Computed values

HfAuGeSi [P4/nmm] was studied in MACE-MPA-0 (machine-learned potential), where its enthalpy of formation equals -0.3 eV atom⁻¹. Hg2Al3GaTe8 [C2] was studied in DFT (PBEsol), where its enthalpy of formation equals -0.3 eV atom⁻¹. Within revTPSS, Ti2MoPt [P4/mmm] is found to have an enthalpy of formation of -0.6 eV atom⁻¹. CdAlAsTe [R3m] was studied in DFT (PBEsol), where its enthalpy of formation equals -0.3 eV atom⁻¹. LaZnGa3 [I-4m2] was studied in DFT (r2SCAN), where its enthalpy of formation equals -0.6 eV atom⁻¹. Within DFT (r2SCAN), CoPt3Al2 [P4mm] (remark: doubtful: it includes the strain energy of another functional's geometry) is found to have an enthalpy of formation of -0.7 eV atom⁻¹. Within DFT (r2SCAN), Tl3NaS2 [P-4m2] is found to have an enthalpy of formation of -0.5 eV atom⁻¹. Within PBEsol+D3, In3Ga2SbAs4 [Cm] is found to have an enthalpy of formation of -0.2 eV atom⁻¹. ScBi3Sb2Te9 [P3m1] was studied in TM (remark: doubtful: it includes the strain energy of another functional's geometry), where its enthalpy of formation equals -0.4 eV atom⁻¹. Within MACE-MPA-0 (machine-learned potential), MgBeZn2Se4 [I-42m] is found to have an enthalpy of formation of -0.9 eV atom⁻¹. LaYMnRh2 [Pmmm] was studied in SevenNet-l3i5 (machine-learned potential), where its enthalpy of formation equals -0.6 eV atom⁻¹. Within SevenNet-0 (machine-learned potential), Ir2Ni [C2/m] is found to have an enthalpy of formation of 0.0 eV atom⁻¹. Ti4N3 [I4/mmm] was studied in RPA@r2SCAN, where its enthalpy of formation equals -1.6 eV atom⁻¹. PtCu6Pb [P-6m2] was studied in r2SCAN-L (remark: doubtful: it includes the strain energy of another functional's geometry), where its enthalpy of formation equals 0.1 eV atom⁻¹. RuRh2Al3 [P-3m1] was studied in hybrid DFT (HSE06), where its enthalpy of formation equals -1.3 eV atom⁻¹. Zr2AuIn3 [R-3m] was studied in DFT (r2SCAN), where its enthalpy of formation equals -0.3 eV atom⁻¹. BeZn4S3Se2 [R3m] was studied in DFT (r2SCAN), where its enthalpy of formation equals -0.9 eV atom⁻¹. Sr4ZnO5 [I4] was studied in DFT (PBEsol), where its enthalpy of formation equals -2.4 eV atom⁻¹. Within hybrid DFT (HSE06), Hf3Zr3PdSb2 [P-62m] (remark: doubtful: it includes the strain energy of another functional's geometry) is found to have an enthalpy of formation of -0.7 eV atom⁻¹. Within PET-OMat-S (machine-learned potential), TiPd3Au2 [Cmmm] is found to have an enthalpy of formation of -0.5 eV atom⁻¹. Within DFT (r2SCAN), PdGe4 [Ccce] is found to have an enthalpy of formation of 0.1 eV atom⁻¹. Within OFR2, PtAg3 [I4/mmm] is found to have an enthalpy of formation of 0.0 eV atom⁻¹. Li3SbO4 (lithium orthoantimonate) [I4/mmm] was studied in DFT (r2SCAN), where its enthalpy of formation equals -2.0 eV atom⁻¹. V2Ti4C3N3 [P3m1] was studied in DFT (r2SCAN), where its enthalpy of formation equals -0.9 eV atom⁻¹.